First-principles data

LC-ωPBE-D3(BJ)/SMD//B3LYP-D4 run on aqueous cleavage of the Si-O bond of Si(OSi(OH)3)2(OH)-OSi(OH)3 (a cluster model of SiO2) by F⁻, associative attack at 1 molar etchant, with 3 more water molecules included explicitly (remark: this method missed its lab check) finished: activation free energy at 25 °C (largest rise from the reactants or any earlier minimum) = 67.1 kJ/mol, log10 of the per-bond transition state theory rate in s⁻¹ at 25 °C in 1 M etchant = 1.0
LC-ωPBE-D3(BJ)/SMD//B3LYP-D4 run on cleavage of the Si–N bond of the silicon nitride cluster model Si(NH2)F2-N(SiH3)2 by H3PO4 in aqueous solution, associative attack at 1 molar etchant, with 3 more water molecules included explicitly (remark: this method missed its lab check; ωB97M-V's Si-N barriers are far below those from measured etch rates) finished: activation free energy at 25 °C (largest rise from the reactants or any earlier minimum) = 35.5 kJ/mol, log10 of the per-bond transition state theory rate in s⁻¹ at 25 °C in 1 M etchant = 6.6
LC-ωPBE-D3(BJ)/SMD//B3LYP-D4 run on reaction of aqueous HF plus H3O⁺ that breaks the Ge–N bond in a Ge(OH)3-NH2 cluster representing the oxidized surface of germanium nitride, explicit solvation by 3 extra waters, 1 molar etchant in preassociated form, associative channel (remark: this method missed its lab check) finished: activation free energy at 25 °C (largest rise from the reactants or any earlier minimum) = 58.3 kJ/mol, decadic logarithm of the Eyring–Polanyi rate per bond in s⁻¹ at 25 °C with the pre-formed etchant complex at 1 mol dm⁻³ = 2.6
r2SCAN-D4/SMD//B3LYP-D4 run on aqueous-phase reaction of H2O2 with the hafnium silicate model cluster HfF3–OSi(OH)3 that breaks the Hf–O bond but preserves the O–O bond, 3 extra explicit H2O, [etchant] = 1 M, incoming ligand coordinates to the metal first (remark: this method missed its lab check; the metal has fewer neighbors than in many solids, so may react far more easily than its film; the metal may hold too few waters; ωB97M-V's barriers on metals are below measured ones; forms with a further bridge, which can be much lower, were left out) finished: activation free energy at 25 °C (largest rise from the reactants or any earlier minimum) = 49.0 kJ/mol, log10 of the per-bond transition state theory rate in s⁻¹ at 25 °C in 1 M etchant = 4.2
ωB97M-V/SMD//B3LYP-D4 run on Si–N bond cleavage in the silicon nitride cluster model Si(NH2)3-NH2 by HF with H3PO4 in aqueous solution, microsolvated by 3 additional H2O, c(preassociated etchant) = 1 mol/L, competing associative path, not the lowest path found (remark: this method missed its lab check; ωB97M-V's Si-N barriers are far below those from measured etch rates) finished: activation free energy at 25 °C (largest rise from the reactants or any earlier minimum) = 108.0 kJ/mol
LC-ωPBE-D3(BJ)/SMD//B3LYP-D4 run on HF2⁻-induced rupture of the Si–H bond of SiHF2-H in aqueous media, associative attack at 1 molar etchant, with 3 more water molecules included explicitly (remark: this method missed its lab check) finished: activation free energy at 25 °C (largest rise from the reactants or any earlier minimum) = 42.5 kJ/mol, log10 of the per-bond transition state theory rate in s⁻¹ at 25 °C in 1 M etchant = 5.3
DLPNO-CCSD(T)/CBS//B3LYP-D4 plus ωB97M-V/SMD solvation run on Ge-Si bond-breaking step in wet etching of SiGe (modeled by the GeHF2-SiH3 cluster) by liquid water, associative mechanism in pure water, 3 extra explicit H2O, alternative to the lowest-energy path found (remark: this method missed its lab check; rough, as a constrained structure stands in for a saddle; ωB97M-V's barriers for Ge and SiGe are far above those from measured etch rates) finished: activation free energy at 25 °C (largest rise from the reactants or any earlier minimum) = 187.4 kJ/mol
LC-ωPBE-D3(BJ)/SMD//B3LYP-D4 run on aqueous cleavage of the Ge-F bond of [GeF5-F]²⁻ by OH⁻, reactants plus 3 explicit H2O, etchant conc. 1 M, dissociative mechanism (remark: this method missed its lab check; continuum solvation is poor at so high a charge; rough, as its top isn't a saddle) finished: activation free energy at 25 °C (largest rise from the reactants or any earlier minimum) = 145.8 kJ/mol, log10 of the per-bond transition state theory rate in s⁻¹ at 25 °C in 1 M etchant = -12.8
ωB97M-V/SMD//B3LYP-D4 run on hydrolytic cleavage of the Si-C bond in aqueous Si(OSiH3)(OH)2-CH3 (a cluster representing a low-k OSG dielectric), 3 additional explicit water molecules, pure water, direct pathway without an adduct, not the lowest path found (remark: this method missed its lab check) finished: activation free energy at 25 °C (largest rise from the reactants or any earlier minimum) = 204.1 kJ/mol
ωB97M-V/C-PCM//B3LYP-D4 run on breaking of the Si–N bond by aqueous HF in a Si(OSiH3)(NH2)2-NHSiH3 cluster representing silicon oxynitride, 3 additional explicit water molecules, 1 M etchant, associative pathway, not the lowest path found (remark: this method missed its lab check; ωB97M-V's Si-N barriers are far below those from measured etch rates) finished: activation free energy at 25 °C (largest rise from the reactants or any earlier minimum) = 77.3 kJ/mol
LC-ωPBE-D3(BJ)/SMD//B3LYP-D4 run on aqueous-phase reaction of NH2O⁻ with SiH2(SiH3)-SiH3 (Si cluster model) that breaks the Si-Si bond, 3 additional explicit water molecules, 1 M etchant, associative pathway, not the lowest path found (remark: this method missed its lab check) finished: activation free energy at 25 °C (largest rise from the reactants or any earlier minimum) = 83.9 kJ/mol
ωB97M-V/SMD//B3LYP-D4 run on aqueous-phase Cl2 oxidation of the Si(SiH3)F2-SiH3 cluster model of Si at its Si-Si bond, alternative to the lowest reaction path found, via single-step oxidation, 3 extra explicit waters, c(etchant) = 1 mol/L (remark: this method missed its lab check) finished: activation free energy at 25 °C (largest rise from the reactants or any earlier minimum) = 70.2 kJ/mol
LC-ωPBE-D3(BJ)/SMD//B3LYP-D4 run on cleavage of the Sc–O bond by aqueous HF2⁻ in the Sc(OH)F(H2O)-OSc(OH)2(H2O) cluster model of Sc2O3, +3 explicit H₂O, c(etchant) = 1 mol/L, metal first coordinates the entering group, alternative to the most favorable path found (remark: this method missed its lab check; the metal has fewer neighbors than in many solids, so may react far more easily than its film; the metal may hold too few waters; ωB97M-V's barriers on metals are below measured ones; forms with a further bridge, which can be much lower, were left out) finished: activation free energy at 25 °C (largest rise from the reactants or any earlier minimum) = 56.8 kJ/mol
ωB97M-V/C-PCM//B3LYP-D4 run on the aqueous cleavage of the Si-O bond of Si(CH3)3-OH (a cluster model of a low-k organosilicate) by F⁻, 3 further explicit waters, etchant at 1 mol/L, associative path (remark: this method missed its lab check) finished: activation free energy at 25 °C (largest rise from the reactants or any earlier minimum) = 94.9 kJ/mol, log10 of the per-bond transition state theory rate in s⁻¹ at 25 °C in 1 M etchant = -3.8
ωB97M-V/SMD//B3LYP-D4 run on the aqueous oxidation of the Si-Ge bond of SiH2(GeH3)-GeH3 (a cluster model of SiGe) by ClO⁻, 3 further explicit waters, etchant at 1 mol/L, an alternative to the lowest path found, one-step oxidation (remark: this method missed its lab check; ωB97M-V's barriers for Ge and SiGe are far above those from measured etch rates) finished: activation free energy at 25 °C (largest rise from the reactants or any earlier minimum) = 66.2 kJ/mol
r2SCAN-D4/SMD//B3LYP-D4 run on aqueous cleavage of the Si-O bond of SiF-O at a corner of the cage Si4O6, whose other corners bear H (a cluster model of SiO2) by F⁻, associative attack at 1 molar etchant, with 3 more water molecules included explicitly (remark: this method missed its lab check; rough, as its top isn't a saddle) finished: activation free energy at 25 °C (largest rise from the reactants or any earlier minimum) = 40.1 kJ/mol, log10 of the per-bond transition state theory rate in s⁻¹ at 25 °C in 1 M etchant = 5.8
r2SCAN-D4/SMD//B3LYP-D4 run on aqueous-phase Si–H bond breaking induced by F⁻ in the Si(SiH3)3–H cluster representing Si, direct reaction in 1 M etchant without forming an adduct, 3 extra explicit solvent waters (remark: this method missed its lab check) finished: activation free energy at 25 °C (largest rise from the reactants or any earlier minimum) = 122.6 kJ/mol, log10 of the per-bond transition state theory rate in s⁻¹ at 25 °C in 1 M etchant = -8.7
ωB97M-V/SMD//B3LYP-D4 run on aqueous oxidation of the Si-H bond of Si(OSiH3)(SiH3)2-H (a cluster model of silicon's native oxide) by peracetic acid, alternative to the lowest reaction path found, via single-step oxidation, 3 extra explicit waters, c(etchant) = 1 mol/L (remark: this method missed its lab check; probably too high, as this functional overestimates saddles with a long O-O bond) finished: activation free energy at 25 °C (largest rise from the reactants or any earlier minimum) = 139.3 kJ/mol
LC-ωPBE-D3(BJ)/SMD//B3LYP-D4 run on aqueous cleavage of the Si-N bond of Si(OH)3-N(SiH3)2 (a cluster model of silicon nitride) by HO2⁻ (keeping its O-O bond), associative attack at 1 molar etchant, with 3 more water molecules included explicitly (remark: this method missed its lab check; ωB97M-V's Si-N barriers are far below those from measured etch rates) finished: activation free energy at 25 °C (largest rise from the reactants or any earlier minimum) = 72.4 kJ/mol, log10 of the per-bond transition state theory rate in s⁻¹ at 25 °C in 1 M etchant = 0.1
ωB97M-V/SMD//B3LYP-D4 run on aqueous cleavage of the Si-O bond of Si(CH3)3-OSi(OH)3 (a cluster model of a silylated oxide or low-k film) by NH3, direct reaction in 1 M etchant without forming an adduct, 3 extra explicit solvent waters (remark: this method missed its lab check) finished: activation free energy at 25 °C (largest rise from the reactants or any earlier minimum) = 108.9 kJ/mol, log10 of the per-bond transition state theory rate in s⁻¹ at 25 °C in 1 M etchant = -6.3, log10 of the bimolecular Eyring rate constant per bond (L mol⁻¹ s⁻¹, 25 °C, dilute limit) = -6.3
PBE0-D3(BJ)/SMD//B3LYP-D4 run on the aqueous cleavage of the Si-Si bond of Si(SiH3)F2-SiH3 (a cluster model of silicon) by HF with H3O⁺, 3 further explicit waters, etchant at 1 mol/L, its parts already together, associative path (remark: this method missed its lab check) finished: activation free energy at 25 °C (largest rise from the reactants or any earlier minimum) = 114.3 kJ/mol, decadic logarithm of the Eyring–Polanyi rate per bond in s⁻¹ at 25 °C with the pre-formed etchant complex at 1 mol dm⁻³ = -7.2
LC-ωPBE-D3(BJ)/SMD//B3LYP-D4 run on oxidation by aqueous peracetic acid (PAA) of the Ge–Ge bond in germanium modeled as a Ge(GeH3)F2–GeH3 cluster, stepwise oxidation mechanism, 3 additional explicit waters, etchant concentration 1 mol/L (remark: this method missed its lab check; ωB97M-V's barriers for Ge and SiGe are far above those from measured etch rates) finished: activation free energy at 25 °C (largest rise from the reactants or any earlier minimum) = 131.9 kJ/mol, log10 of the per-bond transition state theory rate in s⁻¹ at 25 °C in 1 M etchant = -10.3
PBE0-D3(BJ)/SMD//B3LYP-D4 run on aqueous-phase reaction of HF2⁻ with Si(SiH3)2(OH)-SiH3 (Si cluster model) that breaks the Si-Si bond, 4 additional explicit water molecules, 1 M etchant, associative pathway, not the lowest path found (remark: this method missed its lab check) finished: activation free energy at 25 °C (largest rise from the reactants or any earlier minimum) = 78.3 kJ/mol
LC-ωPBE-D3(BJ)/SMD//B3LYP-D4 run on hydrolytic Si–N scission by the acid H3O⁺(aq) in a Si(OH)3-NH2 cluster representing silicon nitride, 3 additional explicit water molecules, 1 M etchant, associative pathway, not the lowest path found (remark: this method missed its lab check; ωB97M-V's Si-N barriers are far below those from measured etch rates) finished: activation free energy at 25 °C (largest rise from the reactants or any earlier minimum) = 29.4 kJ/mol